Computed values

RPBE//r2SCAN+rVV10 gives an inhibitor layer of p-toluidine (bound by toluidine → C7H8N* + ½ H2) on bare Cu(111) (1.48 nm² cell) (remark: r2SCAN+rVV10 missed its lab check on layers' densities and losses) a saturated surface coverage, with filling stopped when sites run out or the energy gain per further molecule is more than 0.5 eV below that of the first of 4.7 molecules per nm².
rev-vdW-DF2//r2SCAN+rVV10 predicts that an inhibitor layer of hexamethyldisilazane (bound by SiMe3(NHSiMe3) → Si2C6H18N* + ½ H2) on bare W(110) slab (1.48 nm² cell) (remark: r2SCAN+rVV10 missed its lab check on layers' densities and losses; a molecule has in effect broken) has a saturated surface coverage, with filling stopped when sites run out or the energy gain per further molecule is more than 0.9 eV below that of the first of 2.0 molecules per nm².
HSE06-D3(BJ)//r2SCAN+rVV10 predicts that an inhibitor layer of CF3C2H4SH (bound by CF3C2H4SH + NH2* → C3H4SF3* + NH3) on amorphous Si3N4 with surface densities of 4.3 NH2 and 4.3 NH per nm² (1.16 nm² cell) (remark: r2SCAN+rVV10 missed its lab check on layers' densities and losses; one patch of a glass that a learned potential made; the slab has a lower form; this layer may not form) has a saturated surface coverage, with filling stopped when sites run out or the energy gain per further molecule is more than 0.6 eV below that of the first of 3.4 molecules per nm².
r2SCAN+rVV10 gives an inhibitor layer of (dimethylamino)trimethylsilane (bound by SiMe3(NMe2) + H* → SiC3H9* + C2H7N) on alpha-cristobalite SiO2(101) with 4.9 surface hydroxyls per nm² present as single silanols (1.63 nm² cell) (remark: this method missed its lab check on layers' densities and losses) a saturated surface coverage, with filling stopped when sites run out or the energy gain per further molecule is more than 0.5 eV below that of the first of 2.5 molecules per nm².